Calculated properties

compound  system  theory  remark  result
Zr2Pd/CdSe(0001) stack  -  r²SCAN with HSE06 band edges  this method failed its lab check  Φ_Bn -0.51 eV; Φ_Bp 1.93 eV
monoclinic Nb2Se(001)/rhombohedral NaLuS2(10-14)  -  r²SCAN+rVV10 with HSE06 band edges  this method failed a lab check: a barrier's change between two metals on one substrate  Φ_Bn 1.11 eV; Φ_Bp 2.14 eV
P-6m2 NbN(10-10) on R-3m RbNdSe2(10-14)  -  r²SCAN+rVV10 with HSE06 band edges  this method failed a lab check: a barrier's change between two metals on one substrate; 4f levels left out  Φ_Bn 2.20 eV; Φ_Bp 0.31 eV
MgCu2/InAlAs2(001) stack  -  r²SCAN with HSE06 band edges  this method failed its lab check  Φ_Bn 0.29 eV; Φ_Bp 1.07 eV
VNi2/CdS(10-10) stack  -  r²SCAN with HSE06 band edges  this method failed its lab check  Φ_Bn 0.09 eV; Φ_Bp 2.08 eV
monolayer PtS2 on Ti(11-20)  -  r²SCAN+rVV10 with HSE06 band edges  the sheet didn't stay whole; this method failed a lab check: a barrier's change between two contacts, against spectra  Φ_Bn 2.319 eV; Φ_Bp 0.331 eV
IrSi/Si(110) stack, with As segregation  -  r²SCAN with HSE06 band edges  this method failed its lab check  Φ_Bn 0.36 eV; Φ_Bp 0.75 eV
P63/mmc PtSb(10-10) on Pnnm InS(100)  -  r²SCAN+rVV10 with HSE06 band edges  this method failed a lab check: a barrier's change between two metals on one substrate  Φ_Bn 0.03 eV; Φ_Bp 1.86 eV
tetragonal Pt2Si(100)/tetragonal PbTiO3(100)  -  r²SCAN+rVV10 with HSE06 band edges  this method failed a lab check: a barrier's change between two metals on one substrate  Φ_Bn 1.13 eV; Φ_Bp 1.73 eV
F interstitial at the Er3Si5(11-21)/Si(001) interface  impurity sheet density 1.69×10¹⁴ cm⁻²  DFT-r2SCAN  a lone dopant may differ; an idealized interface; this method failed its lab check  n-type Schottky barrier Φ_Bn 0.60 eV; Schottky barrier height for holes 0.18 eV
Pd(111)/SrO(001) (rock salt type) interface  -  r²SCAN+rVV10 with HSE06 band edges  -  Φ_Bn 2.97 eV
TiZn2 on InGaP2(001)  -  r²SCAN with HSE06 band edges  this method failed its lab check  Φ_Bn 0.75 eV; Φ_Bp 0.98 eV
ZrN/InAlP2(001) stack  -  r²SCAN with HSE06 band edges  this method failed a lab check: a barrier's change between two contacts on one III–V crystal; this method failed a lab check: a barrier's change between two nitrides or other such compounds on Si or Ge  Φ_Bn 0.96 eV; Φ_Bp 1.27 eV
ZrSi2 on ZnSe(001)  -  r²SCAN with HSE06 band edges  this method failed a lab check: a barrier's change between two contacts on one III–V crystal; this method failed a lab check: a barrier's change between two nitrides or other such compounds on Si or Ge  Φ_Bn 1.10 eV; Φ_Bp 1.19 eV
Zr5Si3/AlAs(001) stack  -  r²SCAN with HSE06 band edges  this method failed a lab check: a barrier's change between two contacts on one III–V crystal; this method failed a lab check: a barrier's change between two nitrides or other such compounds on Si or Ge  Φ_Bn 0.59 eV; Φ_Bp 1.40 eV
In(101) on LiNbO3(11−20) (lithium niobate structure)  -  r²SCAN+rVV10 with HSE06 band edges  -  Φ_Bn 0.52 eV
PdPb2/c-BN(001) stack  -  r²SCAN with HSE06 band edges  this method failed its lab check  Φ_Bn 3.05 eV; Φ_Bp 2.73 eV
Si(001)/TiN(001) heterointerface with Te atoms occupying Si sites  impurity sheet density 1.35×10¹⁴ cm⁻²  DFT-r2SCAN  a lone dopant may differ; an idealized interface; this method failed its lab check  n-type Schottky barrier Φ_Bn 0.59 eV; Schottky barrier height for holes 0.19 eV
ScIr/H-terminated diamond(110) stack  -  r²SCAN with HSE06 band edges  this method failed its lab check  Φ_Bn 4.71 eV; Φ_Bp 0.59 eV
TiSi2(010) [Cmcm]/monoclinic Nb2O5(111)  -  r²SCAN+rVV10 with HSE06 band edges  this method failed a lab check: a barrier's change between two metals on one substrate  Φ_Bn 0.48 eV; Φ_Bp 3.63 eV
Ga(010)/ZrO2(111) (baddeleyite structure) interface  -  r²SCAN+rVV10 with HSE06 band edges  -  Φ_Bn 1.30 eV
P6/mmm YSi2(11-20) on P-3m1 CaZn2As2(0001)  -  r²SCAN+rVV10 with HSE06 band edges  this method failed a lab check: a barrier's change between two metals on one substrate  Φ_Bn 1.07 eV; Φ_Bp 0.15 eV
NbH2 on ZnO(0001)  -  r²SCAN with HSE06 band edges  this method failed its lab check  Φ_Bn -0.51 eV; Φ_Bp 3.01 eV
a-Sr0.6Mg0.4O/4H-SiC gate stack  -  r²SCAN with hybrid band edges  a learned potential made the glass; this method failed a lab check: barrier for electrons  conduction-edge offset (barrier for electrons) -0.51 eV